Simulation summary

4H-silicon carbide, complex formed by Si-site vanadium and Si-site Sc, on two quasi-cubic Si lattice sites, total spin moment 1 μB in the +1 charge state and 0 μB in the 0 charge state, a metastable rather than ground state in the 0 charge state by r²SCAN (remark: one charge would lose its carrier to a band; from an extrapolated curve; such barriers missed their lab check, and real ones can be far lower) => Marcus barrier height for hole trapping at the defect with charge 0 0.16 eV